First-principles data

r2SCAN gives a neutral Sn-site vacancy (V(Sn)) in cubic SnGe2N4 [Fd-3m, No. 227] (relative to the pure elements, supercell of 28 atoms) a formation energy of 7.64 eV.

LDA gives a Bi-for-Te substitution (Bi(Te)) (site 3 of 3) in trigonal W2Mo2S5Te3 [P3m1, No. 156] (sublattice concentration 1/9) (remark: doubtful) a net spin moment of the cell of 0.006 μB and a largest spin moment on one atom of 0.001 μB.